Simulation summary

crystal	space group	case	method	result
Ti4TaSiGe6	P2	-	LAK	density of states within about 0.4 eV of the Fermi level 0.441 states/eV per atom
orthorhombic yttrium aluminum silicide Y2AlSi2	Immm	In substituting for Al (In_{Al}), doped with 25% indium	DFT-r2SCAN	lattice constant a 4.115 Å; lattice constant b 5.780 Å; lattice constant c 8.724 Å; mean distance from the doped site to its 4 nearest neighbours 2.735 Å; change in volume per atom 2.027 %